r2SCAN meta-GGA run on a Si vacancy near the interface of SiO2 on 4H-SiC(11-20), 6.8 Å into the 4H-SiC from interface 1, at a site bonded to 4 C (remark: one site in one model; the same calculation in HSE06 missed its lab check) finished: U_eff = E(q+1) + E(q−1) − 2E(q) at q = -2 = 0.39 eV, U_eff = E(q+1) + E(q−1) − 2E(q) at q = -3 = 0.44 eV
TASK run on interstitial oxygen close to the interface of o-HfO2(100) with amorphous SiO2, 5.6 Å into the orthorhombic HfO2 from interface 2, bonded to 3 Hf + 1 O at charge 0, bonded to 3 Hf at charge -2 (remark: one site in one model; the same calculation in HSE06 missed its lab check) finished: U_eff = E(q+1) + E(q−1) − 2E(q) at q = -1 = -0.87 eV
HISS run on Zn on Al's site near the interface of amorphous Al2O3 on amorphous InGa3Zn2O8, 0.7 Å into the amorphous Al2O3 from interface 1, at a site bonded to 6 O (remark: one site in one model; involves a charge at which the stack's own anions bond to each other; not converged with the cell's size; the same calculation in HSE06 missed its lab check) finished: U_eff = E(q+1) + E(q−1) − 2E(q) at q = 0 = -0.06 eV